Q: What does r2SCAN+rVV10 give for initially bare 4H-SiC(11-20), after adsorbing 14.9 O per nm² (1.07 nm² cell) (remark: a lower structure may exist; a rebuilt layer, which a real surface needn't reach; from a provisional projection)?
A: The initial mean ICOHP of the Si–C back bonds that survive modification, for surface Si that ends up lifted and bonded to 3 added O is -8.88 eV and the average ICOHP(Si–C) after modification over the back bonds that remain intact for a lifted surface Si bound to 3 added O is -7.35 eV.